DFT results

Q: What does r2SCAN with spin–orbit coupling give for AsGa2Rh5 (Pbam) (r2SCAN structure, axes c < a < b)?
A: The areal ballistic conductance for transport normal to the (001) plane is 0.482 ×10¹⁵ S/m², the areal ballistic conductance for transport normal to the (100) plane is 0.377 ×10¹⁵ S/m², the areal ballistic conductance for transport normal to the (010) plane is 0.354 ×10¹⁵ S/m², the areal ballistic conductance for transport normal to the (110) plane is 0.373 ×10¹⁵ S/m², the areal ballistic conductance for transport normal to the (101) plane is 0.441 ×10¹⁵ S/m² and the areal ballistic conductance for transport normal to the (011) plane is 0.468 ×10¹⁵ S/m².

Q: What does r2SCAN+rVV10 give for one HCl molecule in a-SiO2 (at one cell's lowest site, centred 3.11 Å from the nearest atom of the undisturbed glass, closest contact H to O 1.85 Å, at rest) (remark: a learned potential made the glass)?
A: The harmonic vibrational frequency of the guest's highest mode with the glass atoms frozen is 2720 cm⁻¹, the 2nd highest harmonic frequency of the guest (host atoms fixed) is 460 cm⁻¹, the 3rd highest harmonic frequency of the guest (host atoms fixed) is 350 cm⁻¹, the 4th highest harmonic normal-mode frequency of the gas species with the glass network fixed is 130 cm⁻¹, the 5th highest harmonic normal-mode frequency of the gas species with the glass network fixed is 70 cm⁻¹ and the 6th highest harmonic normal-mode frequency of the gas species with the glass network fixed is 40 cm⁻¹.

Task: estimate the RPBE result for CaCu5-type YCu5 (P6/mmm) (remark: not checked against measurements).
Answer: total EPC strength λ 0.253, electron–phonon transport coupling parameter λ_tr for current along a 0.249, transport electron-phonon coupling constant λ_tr along c 0.286 and logarithmically averaged phonon energy ħω_log 12.9 meV

Q: What does rev-vdW-DF2 on r2SCAN+rVV10 geometries give for the reaction Si-O + HBr → Si-Br + H-O of one molecule with one Si-O bond in amorphous organosilica (SiCOH) with a quarter of its siloxane linkages replaced by Si-CH2-Si (represented by Si32C16O48H32) (at one 1.62 Å bond picked for a low product, with the attacked Si bonded to 4 O, and the leaving O to 2 Si at an angle of 131° to the bond) (remark: the same calculation in r2SCAN+rVV10 missed its lab check on reaction energies; the glass is a bond-switching model)?
A: The Δ_rE relative to the infinitely separated molecule and glass, negative if exoergic is -0.02 eV.